Calculated properties

1. CaMg5Cu2 in Immm, (010) surface plane, film thickness 12.3 Å: HSE12s work function 3.38 eV
2. CaAuAl in P4/nmm, (100) surface plane, film thickness 6.4 Å: r²SCAN+SOC average DOS within approximately ±0.2 eV of the Fermi level 0.611 states/eV per atom